compound & symmetry & system & method & remark & result \\
\hline
LaCoGe3 & I4mm & - & PBEsol & - & density of states within about 0.2 eV of the Fermi energy 0.377 states/eV per atom \\
BaPt$_3$Ge$_2$ & No. 191 & - & LDA & doubtful & density of states within about 0.2 eV of the Fermi energy 0.609 states/eV per atom \\
half-Heusler MgPtSb & - & - & GW (G0W0 from PBE) & - & density of states within about 0.2 eV of the Fermi energy 0.406 states/eV per atom; mean magnitude of the group velocity on the Fermi surface 8.211 10⁵ m/s \\
VGe & No. 198 & - & HISS & - & density of states within about 0.2 eV of the Fermi energy 0.282 states/eV per atom \\
Y$_2$CuTe & No. 160 & - & rev-vdW-DF2 & - & density of states within about 0.2 eV of the Fermi energy 0.812 states/eV per atom; mean magnitude of the group velocity on the Fermi surface 2.708 10⁵ m/s \\
ZrNiZnAl & No. 187 & - & PBEsol & - & density of states within about 0.2 eV of the Fermi energy 0.320 states/eV per atom; G$_H$ 73.34 GPa; E$_{Hill}$ 187.0 GPa; single-crystal elastic constant C11 238.2 GPa; single-crystal elastic constant C12 94.84 GPa; single-crystal elastic constant C13 84.35 GPa \\
ScTiB$_4$ & No. 71 & - & r2SCAN & - & density of states within about 0.2 eV of the Fermi energy 0.216 states/eV per atom; ħω_p (directional average) 5.062 eV; ρ × λ (directional average) 12.62 10⁻¹⁶ Ω m² \\
Mg$_2$Pb$_3$ & No. 166 & applied [0001]–[11$\bar{2}$0] shear of +1.2% & rVV10 & - & density of states within about 0.2 eV of the Fermi energy 0.506 states/eV per atom \\